{"formula": "CHCCCH on Mo(321)", "xc": "detailed balance with unit sticking on r²SCAN+rVV10//rev-vdW-DF2", "remark": "the same calculation in rev-vdW-DF2 missed its lab check on binding energies", "lg(k_des/s⁻¹) at T = 200 °C": -47.6, "lg(k_des/s⁻¹) at T = 300 °C": -36.1, "lg(k_des/s⁻¹) at T = 400 °C": -28.1}
{"formula": "SiH4 on the Sc/Si-terminated ScSi(010) surface (c < a < b setting)", "xc": "detailed balance with unit sticking on RPBE//rev-vdW-DF2", "remark": "the same calculation in rev-vdW-DF2 missed its lab check on binding energies", "lg(k_des/s⁻¹) at T = 200 °C": 8.9, "lg(k_des/s⁻¹) at T = 300 °C": 10.0, "lg(k_des/s⁻¹) at T = 400 °C": 10.8}
{"formula": "surface-bound CoI2 on silicon-terminated CoSi2(111)", "xc": "detailed balance with unit sticking on RPBE//rev-vdW-DF2", "remark": "the same calculation in rev-vdW-DF2 missed its lab check on binding energies", "lg(k_des/s⁻¹) at T = 200 °C": -9.5, "lg(k_des/s⁻¹) at T = 300 °C": -4.8, "lg(k_des/s⁻¹) at T = 400 °C": -1.5}
{"formula": "SiCl2F2 adsorbed on Si-terminated IrSi(011) (axes b < a < c)", "xc": "detailed balance with unit sticking on r²SCAN+rVV10//rev-vdW-DF2", "remark": "the same calculation in rev-vdW-DF2 missed its lab check on binding energies", "lg(k_des/s⁻¹) at T = 200 °C": 11.7, "lg(k_des/s⁻¹) at T = 300 °C": 12.4, "lg(k_des/s⁻¹) at T = 400 °C": 12.8}
{"formula": "CoI2 on Co/Si-terminated CoSi(100)", "xc": "detailed balance with unit sticking on RPBE//rev-vdW-DF2", "remark": "the same calculation in rev-vdW-DF2 missed its lab check on binding energies", "lg(k_des/s⁻¹) at T = 200 °C": -12.8, "lg(k_des/s⁻¹) at T = 300 °C": -7.4, "lg(k_des/s⁻¹) at T = 400 °C": -3.7}
{"formula": "H2O adsorbed on Si-terminated C54-TiSi2(111)", "xc": "detailed balance with unit sticking on optB88-vdW//rev-vdW-DF2", "remark": "the same calculation in rev-vdW-DF2 missed its lab check on binding energies", "lg(k_des/s⁻¹) at T = 200 °C": 12.4, "lg(k_des/s⁻¹) at T = 300 °C": 12.8, "lg(k_des/s⁻¹) at T = 400 °C": 13.0}
{"formula": "HF adsorbed on the Mo/N-terminated (001) surface of β-Mo2N", "xc": "detailed balance with unit sticking on optB88-vdW//rev-vdW-DF2", "remark": "the same calculation in rev-vdW-DF2 missed its lab check on binding energies", "lg(k_des/s⁻¹) at T = 200 °C": 9.5, "lg(k_des/s⁻¹) at T = 300 °C": 10.4, "lg(k_des/s⁻¹) at T = 400 °C": 10.9}
{"formula": "dmbd adsorbed on Ru(10-11)", "case": "dmbd: 2,3-dimethylbutadiene", "xc": "detailed balance with unit sticking on RPBE//rev-vdW-DF2", "remark": "the same calculation in rev-vdW-DF2 missed its lab check on binding energies", "lg(k_des/s⁻¹) at T = 200 °C": 7.4, "lg(k_des/s⁻¹) at T = 300 °C": 9.3, "lg(k_des/s⁻¹) at T = 400 °C": 10.7}